Within r2SCAN+rVV10, ZnSbAs in R3m is found to have a density of 6.72 g/cm³, an energy above competing phases of 284 meV/atom, a cohesive energy of 2.36 eV/atom and a states at Fermi level of 0.313 per eV per atom.

Ba3OsO7 in P4/mbm was studied in r2SCAN, where its density equals 6.79 g/cm³, its energy above competing phases equals 33 meV/atom and its cohesive energy equals 5.33 eV/atom.